DFT results

formula & space group & system & measured & method & remark & formation energy per atom [eV atom⁻¹] \\
\hline
Ca2Zn4AlSn3 & C222 & - & - & MACE-MPA-0 (machine-learned potential) & - & -0.28 \\
Sr3Mg2As4 & C2/m & - & - & TPSS & doubtful: it includes the strain energy of another functional's geometry & -1.06 \\
Ba8Pd4TeS3 & C2/m, #12 & - & - & DFT-PBEsol & - & -1.13 \\
TaWN2 & Pc, #7 & - & - & r²SCAN+SOC & - & -0.74 \\
GeO2 & Ibam & - & GeO2 (phase not stated): formation enthalpy -558 kJ/mol (298 K) & DFT (r2SCAN) & - & -1.74 \\
Nb12Ga6BC5 & P-31m, #162 & - & - & BEEF-vdW & - & -0.56 \\
SrScIn & P4/nmm & - & - & PET-OMAD-S (machine-learned potential) & - & -0.34 \\
TlInF3 & I4/mmm, #139 & - & - & DFT-PBEsol & - & -2.05 \\
La4Y4Sc & I4/mmm, #139 & - & - & DFT-PBEsol & - & 0.04 \\
chalcopyrite-ordered Ga2AsSb & - & - & - & DFT (r2SCAN) & - & -0.33 \\
HfZrNbS6 & P312, #149 & - & - & optB86b-vdW & doubtful: it includes the strain energy of another functional's geometry & -1.52 \\
La3PdPtGe2 & C2/c, #15 & - & - & DFT-PBEsol & - & -0.90 \\
BaAu3Ge & P4/nmm, #129 & - & - & hybrid DFT (HSE06) & - & -0.53 \\
SrLaCo & Cmcm, #63 & - & - & PET-OMat-S (machine-learned potential) & - & -0.02 \\
KZrF5 & Immm, #71 & - & - & DFT (LDA) & doubtful: it includes the strain energy of another functional's geometry & -3.78 \\
CaPdF5 & C2/c, #15 & - & - & AM05 & doubtful: it includes the strain energy of another functional's geometry & -2.36 \\
Zn5CdS2SeTe3 & Cm, #8 & - & - & DFT-PBEsol & - & -0.53 \\
Ni6Cu4AlGa & C2/m, #12 & - & - & SevenNet-l3i5 (machine-learned potential) & - & -0.22 \\
Hf3Zr2S2Se8 & Cm & - & - & MACE-MPA-0+D3(BJ) (machine-learned potential) & - & -1.43 \\
CuNiZn2Si & P2/m, #10 & - & - & r²SCAN+rVV10 & - & -0.19 \\
Nb2Ru2CN & Imma, #74 & - & - & PET-OMat-S (machine-learned potential) & - & -0.40 \\
WMoGe4 & Cmmm, #65 & - & - & DFT (LDA) & doubtful: it includes the strain energy of another functional's geometry & -0.14 \\
TaGeTe4 & Cmc21 & sheet, 1 layer & - & HSE06+D3(BJ) & doubtful: it includes the strain energy of another functional's geometry & -0.06 \\
B2PSb & R3m & - & - & hybrid DFT (HSE06) & doubtful: it includes the strain energy of another functional's geometry & 0.08 \\